DFT results

Task: estimate the PBEsol result for the (11-20) surface of Cr2WMoN4 (P-6m2) (5.6 Å film) (remark: doubtful).
Answer: average nearest-neighbour interatomic distance 1.960 Å, geometric slab thickness excluding atomic radii 4.140 Å and shortest interatomic distance d_min 1.912 Å